Simulation summary

formula & space group & case & theory & MLIP activation barrier E$_{a}$ for H$_{2}$O dissociation from the gas phase at MLIP-optimized geometries [eV] \\
\hline
tetragonal Ba$_{3}$OsON$_{4}$ & #140 & (112) face & PET-MAD (on structures that it relaxed, not DFT) & 0.00 \\